Calculated properties

RuSn in Pm-3m, neutral Ru vacancy, 32-atom cell, Sn-rich by MS-PBEl (remark: doubtful: it includes the strain energy of another functional's geometry) → formation energy 0.11 eV
Zr4TiN5 in I4/m, neutral zirconium vacancy, 30-atom cell, from the pure elements by PBEsol (remark: doubtful) → formation energy 3.28 eV
Sc3Te4 in Pbam, neutral tellurium vacancy (4-fold site), 28-atom cell, Sc-rich by PBEsol → formation energy 1.37 eV
Zr2TiMoC4 in R3m, neutral C interstitial, 32-atom cell, from the pure elements by TPSS (remark: doubtful: it includes the strain energy of another functional's geometry) → formation energy 3.33 eV
Sc2GeSb2Te7 in P-3m1, neutral germanium-on-antimony antisite, 36-atom cell, from the pure elements by rVV10 → formation energy 0.31 eV
InGa6AlSb8 in P1, neutral gallium vacancy (site 5 of 6), 32-atom cell, from the pure elements by PBEsol (remark: doubtful) → formation energy 1.99 eV
Sc2PBi in R3m, neutral phosphorus-on-bismuth antisite, 28-atom cell, from the pure elements by PET-OMat-S (machine-learned potential) → formation energy -0.22 eV
Hf3ZrO8 in I-42m, neutral hafnium vacancy (site 1 of 2), 24-atom cell, from the pure elements by PBEsol → formation energy 16.58 eV